Simulation summary

We ran DFT-PBEsol on a sheet of TaWS2Se2 (-1.6% uniaxial strain in its plane, at right angles to a shortest lattice vector) and found that its lattice parameter along the a axis is 3.308 angstrom, its lattice parameter b is 5.612 angstrom, its average nearest-neighbor distance ⟨dNN⟩ is 2.449 angstrom, its thickness between the outermost atoms is 3.450 angstrom, its minimum first-shell distance around W is 2.385 angstrom and its maximum first-shell W–neighbour separation r_max is 2.546 angstrom.
When Fe2CoNi [P4/mmm] (+1% uniaxial strain along [001]) is calculated with LAK, the magnetic moment per atom is 2.14 Bohr magnetons per atom.
We ran DFT-r2SCAN on a sheet of SbBiSeTe2 (remark: doubtful: it includes the strain energy of another functional's geometry) and found that its heat of formation is -0.24 eV/atom.
When Ge3C [P-4m2] (+3.6% shear strain between [100] and [001]) is calculated with DFT-PBEsol, the calculated E_gap is 0.00 eV.
We ran rev-vdW-DF2 on GeBiSbTe4 [R3m] (-1.5% biaxial strain in the (0001) plane) and found that its volume is 31.4 A^3/atom.
We ran EAM (force field) on Fe2Pt3Ni3 [P-4m2] and found that its volume is 12.2 A^3/atom.
We ran DFT-r2SCAN on Zr5TaC4 [P3m1] (at 4.5 GPa) and found that its lattice parameter along the a axis is 3.269 angstrom, its unit-cell edge length c is 16.18 angstrom, its mass density is 7.595 g cm⁻³, its average nearest-neighbor distance ⟨dNN⟩ is 2.237 angstrom, its minimum first-shell distance around Zr is 2.225 angstrom and its maximum first-shell Zr–neighbour separation r_max is 2.388 angstrom.
We ran DFT-PBEsol on BiCuSeO [P4/nmm] (-2% biaxial strain in the (110) plane) and found that its relative change in the (110) interplanar spacing is 1.831 %.